Formula; Space group; Theory; Result; observed
CsBa2Br5; Cmcm; HSE06 hybrid DFT; "calculated smallest valence-to-conduction band separation at the same k-point 5.71 eV; calculated E_gap with SO coupling 5.61 eV; calculated density 3.60 g cm⁻³; energy above the convex hull of competing phases 50 meV/atom"; CsBa2Br5 (P21/c): density 4.48 g/cm³ (single crystal, Eu-doped)
Li₂CdSiTe₄; I4̄; HSE06 hybrid DFT; calculated smallest valence-to-conduction band separation at the same k-point 2.57 eV; -
L-antimony(III) oxide fluoride; -; HSE06 hybrid DFT; "calculated smallest valence-to-conduction band separation at the same k-point 4.58 eV; calculated E_gap with SO coupling 4.24 eV"; -
BaSn₂Te₃; P3̄m1; r²SCAN+rVV10; calculated smallest valence-to-conduction band separation at the same k-point 0.92 eV; -
KInTe₂; I4/mcm; HSE06 hybrid DFT; calculated smallest valence-to-conduction band separation at the same k-point 1.99 eV; -
CrWO₄; P1̄; HSE06 hybrid DFT; "calculated smallest valence-to-conduction band separation at the same k-point 1.85 eV; calculated density 8.03 g cm⁻³; energy above the convex hull of competing phases 44 meV/atom"; -
Mg₅OS₄; P3m1; HSE06 hybrid DFT; calculated smallest valence-to-conduction band separation at the same k-point 2.75 eV; -
ScGaO₃; Pna2₁; r2SCAN meta-GGA; calculated smallest valence-to-conduction band separation at the same k-point 4.53 eV; -